DFT results

Within RPBE on rescaled r²SCAN geometries, cleavage through a sheet of interstitial N in the (0001) plane of Ru (P63/mmc) (3.95 N per nm² or 1 per 4 primitive cells of the plane, neutral cell, cut between atomic planes 2.13 Å apart) (remark: not checked against measurements) is found to have a change in the work of rigid separation from the pure host value, per nitrogen atom of -1.94 eV, an ideal cleavage strength (rigid separation, estimated at the opening where the r2SCAN stress peaks) of 32.5 GPa and an estimated change in peak cohesive stress (σ_max − σ_max,pure)/σ_max,pure at the r2SCAN peak-traction opening of -6.9 %.
(0001) cleavage through a layer of interstitial N in hexagonal Co (P6_3/mmc, #194) (N coverage 4.78 atoms nm⁻² or 1 per 4 primitive 1×1 cells, no net cell charge, cleavage through a 1.98 Å interlayer gap) was studied in PBEsol (remark: not checked against measurements), where its change in the work of rigid separation from the pure host value, per nitrogen atom equals -0.55 eV, its critical cleavage stress σc for rigid separation equals 38.6 GPa and its relative shift of the maximum traction from the pure-crystal value equals 6.4 %.